First-principles data

According to DFT-r2SCAN, Cs2SeF2Cl4 (space group I4/mmm) has a lattice constant a of 7.126 Å and a lattice constant c of 10.30 Å. According to DFT-PBEsol, a (010)-oriented Mg5Pd2Sr surface (space group Immm, no. 71) (thickness t = 12.2 Å) has a surface energy of 0.80 J/m². At the DFT-HSE06 level, a (010)-oriented Hg2S3Zn surface (space group Cmc21, no. 36) (thickness t = 10.5 Å) shows a computed smallest direct gap of 1.789 eV. According to DFT (LDA), a (110)-oriented Ag2GeS4Sb surface (space group Pmn21, no. 31) (thickness t = 10.3 Å) has an electron affinity of 3.89 eV. According to r²SCAN+D3(BJ), a neutral Te monovacancy (VTe) (site 1 of 4) in Hf3Se4Te4Ti (space group P3m1, no. 156) (36 atoms/cell) has a density of states within about 0.4 eV of the Fermi level of 0.367 states/eV per atom. At the DFT-r2SCAN level, the (100) surface of KCaBrI2 (space group P21/m) (17.5 Å film) shows an electron affinity of 2.24 eV. At the DFT-r2SCAN level, Au on the Zn site (AuZn) in CoTi2Zn (space group P4/mmm, no. 123) (1 out of 8) shows a density of states within about 0.4 eV of the Fermi level of 0.800 states/eV per atom, a spin polarisation near the Fermi level of 35.76 %, a net spin moment of the cell of 7.179 μB and a largest spin moment on one atom of 1.564 μB. According to r²SCAN+D3(BJ)-ATM, a neutral H interstitial in CaY2Ag6 (space group P6/mmm) (27-atom cell, from the pure elements) has a defect formation energy of -0.16 eV. At the DFT-r2SCAN level, a neutral H interstitial defect (H_i) in Ba2NiPt (space group R3m, no. 160) (28 atoms/cell) shows a largest shift of a host atom of 0.100 Å. At the HISS level, a (110)-oriented MnMoNbTa surface (space group P4mm, no. 99) (thickness t = 11.0 Å) (remark: doubtful: the cells may be in different spin or electronic states, so their differences needn't come from the stated change) shows a density of states within about 0.2 eV of the Fermi level of 0.589 states/eV per atom. According to MACE-MPA-0 (machine-learned potential), MoRu3Al2 (space group P4/mmm) has a volume of 14.0 Å³ per atom. According to r²SCAN+SOC, a (110)-oriented MoNNb surface (space group P4/nmm, no. 129) (thickness t = 8.7 Å) has a density of states within about 0.2 eV of the Fermi level of 0.434 states/eV per atom. At the PET-OMat-S (machine-learned potential) level, a neutral Cu interstitial in InGa3As4 (space group Pmm2) (32-atom cell, from the pure elements) shows a defect formation energy of 1.28 eV. According to DFT (LDA), a (010)-oriented slab of Hg3S4Zn (approximately 8 Å thick, indexed in the ordered unit cell, with Se on the outermost S sites) has an ionization potential of 5.50 eV. At the DFT-HSE06 level, a neutral Zn monovacancy (VZn) in MgSc2Zn (space group P4mm, no. 99) (32 atoms/cell) shows a density of states within about 0.4 eV of the Fermi level of 0.709 states/eV per atom. According to MACE-MPA-0 (machine-learned potential), a neutral B interstitial defect (B_i) in BiSeSn (space group P3m1, no. 156) (24-atom supercell, elemental reference states) (remark: doubtful: it includes the strain energy of another functional's geometry) has a defect formation energy of 2.23 eV.